Crystal  Case  Method  Remark  Principal ⁸⁷Sr hyperfine value (smallest in size) [MHz]  Principal ⁸⁷Sr hyperfine value (middle in size) [MHz]  Principal ⁸⁷Sr hyperfine value (largest in size) [MHz]
m-hafnium(IV) oxide  (Sr_Hf + Ti_Hf) complex, charge -1, spin 1/2, about C1 symmetry, nucleus: Sr with 7 O at 2.27 to 2.55 Å, part of the defect, 4.45 Å from the atom with the most spin  DFT-HSE06  this charge is never the stable one; the isotropic part lacks core polarization  -5.71  -5.74  -12.1